Within PET-OMat-S (machine-learned potential), P substituting for S (site 1 of 3) in NbW3S3Se5 in P3m1 (1 in 9) (remark: doubtful: it includes the strain energy of another functional's geometry) is found to have an energy of substitution of 1.32 eV.

A Ga atom occupying a Hg lattice site in CsCl-type CaHg in Pm-3m (substituted fraction x = 1/16) was studied in DFT (PBEsol), where its energy of substitution equals 0.33 eV.

A Cu atom occupying a Ca lattice site in Ca2Al2O5 in Ima2 (substituted fraction x = 1/8) was studied in DFT (LDA) (remark: doubtful: it includes the strain energy of another functional's geometry), where its energy of substitution equals 6.38 eV.

Within r²SCAN+D3(BJ), a Se atom occupying a Ta lattice site in 1T-TaS2 in P-3m1 (substituted fraction x = 1/9) is found to have an energy of substitution of 4.52 eV.